Computed values

Crystal; Case; Functional; Instantaneous restoring force experienced by the SiBr moiety at time 9.62 fs [eV/Å]; Instantaneous restoring force experienced by the SiBr moiety at time 19.75 fs [eV/Å]; Instantaneous restoring force experienced by the SiBr moiety at time 30.22 fs [eV/Å]; Instantaneous restoring force experienced by the SiBr moiety at time 43.05 fs [eV/Å]; Instantaneous restoring force experienced by the SiBr moiety at time 54.62 fs [eV/Å]; Instantaneous restoring force experienced by the SiBr moiety at time 66.84 fs [eV/Å]
(2×1)-reconstructed Si(100) surface with one H per dimer atom, of which 6.8 per nm² are then replaced with Br; recoil ejection of SiBr from the surface, 1.18 nm² cell, 0 K, one simulation of a 16.44 eV kick along the outward normal to the whole SiBr unit, which is anchored by 3 Si-Si bonds and whose Si sits 2.10 Å below the top atom; r2SCAN molecular dynamics; 3.37; 4.61; 4.14; 2.01; 1.72; 1.72